First-principles data

At the r²SCAN level, a Ga atom (bonded to 4 O; 3.91 Å from the defect) at interstitial H (charge -1; as a hydroxyl; nearest metals Ga at 2.4 Å, Ga at 2.4 Å, Zn at 2.6 Å, Zn at 3.1 Å and Zn at 3.1 Å) in amorphous InGaZnO4 (remark: such values missed their lab check; a learned potential made the glass; metals trap two of the electrons, and in HSE06 such forms are almost never as stable as charge +1; includes a lasting rearrangement of the glass) shows a ⁷¹Ga quadrupole coupling C_Q (eQV_zz/h) of -15.0 MHz and an EFG tensor asymmetry of 0.58.

At the r2SCAN+rVV10 level, Mo(C6H6)2 adsorbed on methyl-functionalized amorphous SiO2 (model of SiOCH) with 2.8 Si-CH3/nm² and 1.4 OH/nm² (cell footprint 1.45 nm²) (remark: not checked against measurements; a structure isn't fully relaxed; one patch of a glass that a learned potential made; the slab may have a lower form) shows a ΔE_ads for the molecularly adsorbed state (negative = stable) of -0.76 eV.

According to LAK on r2SCAN geometries, an O atom (of a hydroxyl; neighbours Ga at 1.95 Å (which has 5 O), In at 2.37 Å (4 O), In at 2.39 Å (6 O); H at 0.983 Å; 0.98 Å from the defect) at interstitial H (charge -1; as a hydroxyl; nearest metals Ga at 2.5 Å, In at 2.7 Å, Ga at 2.8 Å, In at 3.1 Å and Ga at 3.3 Å) in amorphous oxide of In and Ga in the atomic ratio 1:1 (remark: such values missed their lab check; a learned potential made the glass; it may ionize in a larger cell; metals trap two of the electrons, and in HSE06 such forms are almost never as stable as charge +1; includes a lasting rearrangement of the glass) has a ¹⁷O quadrupolar coupling constant C_Q of -5.17 MHz and an EFG tensor asymmetry of 0.53.

At the harmonic transition-state theory on optB88-vdW//rev-vdW-DF2 level, the reaction HI* → H* + I* on Ni/Si-terminated NiSi(010) (axes b < a < c) (remark: the same calculation in rev-vdW-DF2 missed its lab check on barriers; no saddle was found on the path) shows a log10 of the rate constant of the forward reaction in s⁻¹ at 200 °C of 12.9, a log10 of the rate constant of the forward reaction in s⁻¹ at 300 °C of 13.1, a log10 of the rate constant of the forward reaction in s⁻¹ at 400 °C of 13.1, a common logarithm of the rate constant of the back reaction in s⁻¹ per site, at 300 °C and unit coverages of 0.0 and a log10 of the reaction probability per gas-surface collision at 300 °C of 0.0.

At the ωB97M-V//ωB97X-D3(BJ) level, formation of the Cl⁺ fragment ion from gaseous FeCl3⁺ by neutral loss of FeCl2 (remark: not checked against measurements; a ground state's spin is unsure; spin-contaminated) shows a D(0 K) of 3.95 eV.

At the HISS level, an O vacancy with added H and F near the interface of amorphous HfO2 on amorphous InGa3Zn2O8 (a-InGa3Zn2O8 side of interface 1, d = 0.7 Å) (remark: one site in one model; includes a wider rearrangement of the stack; the passivant doesn't stay bonded at the defect; not checked against measurements) shows a binding energy (positive if bound) relative to a free H atom and a free F atom (charge +1 before and after) of 6.78 eV.

According to ωB97M-V//ωB97X-D3(BJ), the gas-phase dissociation MoCl3(OEt)⁻ → MoCl2(OEt) + Cl⁻ (remark: not checked against measurements) has a D(0 K) of 2.22 eV.

At the transition-state theory on optB88-vdW//r2SCAN+rVV10 level, the reaction HfCp2Cl2 → Hf(C5H5)2Cl* + Cl* (HfCp2Cl2 = dichlorobis(cyclopentadienyl)hafnium) on clean C54-TiSi2(001) surface (A = 1.57 nm², P = 10 Pa) (remark: r2SCAN+rVV10 missed its lab check on sticking probabilities; the adsorbed molecule has a nearly broken bond; the product can fall back, so it assumes a further step that takes 1 s; the slab has a lower form; with estimated vibrations) shows a log10 of the net turnover frequency in s⁻¹ at 150 °C, neglecting competing reactions of -5.7, a log10 of the net turnover frequency in s⁻¹ at 250 °C, neglecting competing reactions of -4.6, a log10 of the net turnover frequency in s⁻¹ at 350 °C, neglecting competing reactions of -3.9 and a log10 of the net turnover frequency in s⁻¹ at 450 °C, neglecting competing reactions of -3.4.